With PBEsol, we obtain for the (010) surface of MgCdS2 in Pna21 (4.1 Å film) a surface formation energy of 0.44 J/m². With LDA, we obtain for a (100)-oriented Ag₂GeMgO₄ surface in I4̄ (film thickness 10.0 Å) (remark: doubtful: it includes the strain energy of another functional's geometry) a surface formation energy of 1.07 J/m². Calculations on the (100) surface of ZrInAl2 in I-4m2 (6.0 Å film) with PET-MAD-S 1.6 (machine-learned potential) yield a surface formation energy of 1.60 J/m². With SevenNet-0 (machine-learned potential), we obtain for a (100)-oriented FePtRh₂ surface in I4̄m2 (film thickness 5.7 Å) a surface formation energy of 2.21 J/m². Calculations on the (10-10) surface of SrPb2Te3 in P-3m1 (11.9 Å film) with HSE06 yield a surface formation energy of 0.45 J/m². Calculations on the (11-20) surface of ZrNiAuAl in P-3m1 (10.6 Å film) with SOGGA (remark: doubtful: it includes the strain energy of another functional's geometry) yield a surface formation energy of 1.98 J/m². Calculations on a (110)-oriented Ru₂SiTi surface in Fm3̄m (film thickness 6.3 Å) with r²SCAN+SOC yield a surface formation energy of 2.69 J/m². Calculations on the (100) surface of CdZn4S4Se in I-4m2 (5.8 Å film) with r²SCAN yield a surface formation energy of 0.53 J/m². Calculations on the (100) surface of Ni2PtF8 in C2/m (9.2 Å film) with PBEsol (remark: not the ground state) yield a surface formation energy of 0.51 J/m². With PBEsol, we obtain for a (110)-oriented CsCl-type SmTl surface (film thickness 11.0 Å) a surface formation energy of 0.70 J/m². With PBEsol, we obtain for the (010) surface of ZnWO4 in P21/c (7.0 Å film) a surface formation energy of 0.57 J/m². With r²SCAN, we obtain for a (100)-oriented NbO₆Ta₂ surface in P4₂/mnm (film thickness 9.9 Å) a surface formation energy of 1.35 J/m². With SevenNet-0 (machine-learned potential), we obtain for a (001)-oriented FeGaPt₃ surface in C2/c (film thickness 6.6 Å) a surface formation energy of 1.34 J/m². Calculations on a (001)-oriented AlIr₄ surface in I4/m (film thickness 9.6 Å) with r²SCAN yield a surface formation energy of 2.98 J/m². With MACE-MPA-0 (machine-learned potential), we obtain for a (100)-oriented Hf₂MgNi₂ surface in P4/mbm (film thickness 7.2 Å) a surface formation energy of 1.63 J/m². With PET-OMat-S (machine-learned potential), we obtain for a (001)-oriented MoO₃Y surface in Pnma (film thickness 10.4 Å) (remark: not the ground state) a surface formation energy of 1.48 J/m².